crystal & system & method & remark & ΔEB(In 1s, initial state) with respect to the pristine-film In average [eV] & defect-induced initial-state shift in the In 1s binding energy of the same atom [eV] \\
\hline
InGaZnO₄ with an amorphous structure & In atom (bonded to 5 O; 3.88 Å from the defect) at an O vacancy (charge 0; the missing O was bonded to 2 In and 1 Zn; nearest metals In at 1.7 Å, In at 2.0 Å, Zn at 2.6 Å, Ga at 3.4 Å and Ga at 3.7 Å) & r²SCAN & not checked against measurements; a learned potential made the glass; with the core hole its sign may differ & 0.16 & 0.09 \\